Sc3Ru4In in C2/m, #12 was studied in hybrid DFT (HSE06), where its DOS within ~0.4 eV of EF equals 0.471 states/eV per atom. Within vdW-DF2, a neutral H interstitial defect (H_i) in BaPt3Cu2 in P6/mmm, #191 (36-atom host supercell) is found to have a DOS within ~0.4 eV of EF of 0.459 states/eV per atom. Fe on the Si site (Fe_Si) in Co2HfSi2 in I4/mmm, #139 (1 of 10 replaced) was studied in AM05, where its DOS within ~0.4 eV of EF equals 0.644 states/eV per atom. Within rVV10, Ge on the Al site (Ge_Al) (next to 3 Ag, 5 Al and 5 Cu) in AgCu2Al5 in Cm, #8 (1 of 15 replaced) is found to have a DOS within ~0.4 eV of EF of 0.298 states/eV per atom. Bi substituting for Sc (site 2 of 2) in Sc6SiSe3S2 in C2/m (1 in 18) was studied in DFT (r2SCAN), where its DOS within ~0.4 eV of EF equals 0.435 states/eV per atom. MoWPt4 in Pmmn, #59 was studied in mBEEF, where its DOS within ~0.4 eV of EF equals 0.540 states/eV per atom. A neutral Nb-on-Ta antisite in Sr2TaNbO6 in P4/mmm (40-atom cell) was studied in hybrid DFT (HSE06), where its DOS within ~0.4 eV of EF equals 0.214 states/eV per atom. Zn on the Cu site (Zn_Cu) in Ta2CuAl5 in P4/mmm, #123 (1 of 4 replaced) was studied in HSE03, where its DOS within ~0.4 eV of EF equals 0.362 states/eV per atom. Within DFT (r2SCAN), Sb on the Al site (Sb_Al) in PdAl2 in Fm-3m, #225 (1 of 32 replaced) (remark: doubtful) is found to have a DOS within ~0.4 eV of EF of 0.319 states/eV per atom. The neutral Sn vacancy (V_Sn) (site 3 of 3) in Ni2InSn in Pmm2, #25 (24-atom host supercell) was studied in AM05, where its DOS within ~0.4 eV of EF equals 0.559 states/eV per atom. Within r²SCAN+SOC, Re on the Nb site (Re_Nb) in L12 NbIr3 (1 of 8 replaced) is found to have a DOS within ~0.4 eV of EF of 0.442 states/eV per atom. Ag on the Y site (Ag_Y) in ThSi2-type YSi2 (1 of 18 replaced) was studied in HISS, where its DOS within ~0.4 eV of EF equals 0.344 states/eV per atom. V substituting for Ta (site 1 of 2) in Ta2WMoS8 in P3m1 (1 in 6) was studied in rVV10 (remark: doubtful: the run may have ended in a false, metastable or unconverged electronic or spin state), where its DOS within ~0.4 eV of EF equals 0.297 states/eV per atom, its degree of spin polarisation around EF equals -4.93 % and its net spin magnetic moment per cell equals 1.546 μ_B. A neutral Sr antisite on the Mg site (Sr_Mg) in SrMg2Rh2 in P4/mbm, #127 (30-atom host supercell) was studied in SOGGA, where its DOS within ~0.4 eV of EF equals 0.475 states/eV per atom. Ti6C2O in P42/mnm was studied in AM05, where its DOS within ~0.4 eV of EF equals 0.587 states/eV per atom. TiFeAs in P-62m, #189 was studied in mBEEF (remark: doubtful: the cell isn't fully relaxed), where its DOS within ~0.4 eV of EF equals 0.679 states/eV per atom. Within DFT (r2SCAN), Pt on the Pd site (Pt_Pd) (next to 4 Ag and 8 Pd) in Pd6AuAg in P4/mmm, #123 (1 of 24 replaced) is found to have a DOS within ~0.4 eV of EF of 1.056 states/eV per atom. Within DFT-LDA, the neutral Ga vacancy (V_Ga) in GaAlNAs in P222_1, #17 (32-atom host supercell) is found to have a DOS within ~0.4 eV of EF of 0.188 states/eV per atom. Within DFT (r2SCAN), PrIrGe in Pnma, #62 is found to have a DOS within ~0.4 eV of EF of 0.812 states/eV per atom, a degree of spin polarisation around EF of 54.61 % and a maximum local spin moment of 2.050 μ_B. Cu3Sn in I4/mmm was studied in hybrid DFT (HSE06), where its DOS within ~0.4 eV of EF equals 0.213 states/eV per atom. Within r²SCAN+D3(BJ), Nb14AlB13 in C2, #5 is found to have a DOS within ~0.4 eV of EF of 0.238 states/eV per atom. Within DFT (r2SCAN), cubic MoC in Fm-3m, #225 is found to have a DOS within ~0.4 eV of EF of 0.603 states/eV per atom. Within DFT (r2SCAN), ZrTiTe4 in P2/m, #10 is found to have a DOS within ~0.4 eV of EF of 0.390 states/eV per atom. Within DFT (r2SCAN), Fe on the Ni site (Fe_Ni) in V2NiSi2 in C2/m, #12 (1 of 6 replaced) is found to have a DOS within ~0.4 eV of EF of 0.639 states/eV per atom. Within DFT (PBEsol), Zr4NiGe in I422, #97 is found to have a DOS within ~0.4 eV of EF of 1.094 states/eV per atom. V3WRh8 in C2/m was studied in r²SCAN+SOC, where its DOS within ~0.4 eV of EF equals 1.006 states/eV per atom. Mg6ZnInGa in P-62c, #190 was studied in vdW-DF-C09, where its DOS within ~0.4 eV of EF equals 0.381 states/eV per atom. A neutral B interstitial defect (B_i) in Nb5Si4 in P6_3/mcm, #193 (36-atom host supercell) was studied in r²SCAN+SOC, where its DOS within ~0.4 eV of EF equals 0.524 states/eV per atom. Within DFT (r2SCAN), a neutral Sb vacancy in a sheet of MnSbTe (36-atom cell) is found to have a DOS within ~0.4 eV of EF of 0.341 states/eV per atom, a degree of spin polarisation around EF of 22.22 %, a net spin magnetic moment per cell of 37.74 μ_B and a maximum local spin moment of 3.987 μ_B. Sc2Fe3Ir in R-3m, #166 was studied in optB88-vdW, where its DOS within ~0.4 eV of EF equals 0.902 states/eV per atom, its degree of spin polarisation around EF equals -13.81 % and its maximum local spin moment equals 1.768 μ_B. Au substituting for Al (site 5 of 5) in TiAl3 in I4/mmm (2.08% Au) was studied in DFT (PBEsol), where its DOS within ~0.4 eV of EF equals 0.409 states/eV per atom. Au on the Cu site (Au_Cu) (site 1 of 3) in Ca2Cu4Ga3Si in P-4m2, #115 (dopant: Au, 12.5%) was studied in DFT (PBEsol), where its DOS within ~0.4 eV of EF equals 0.404 states/eV per atom.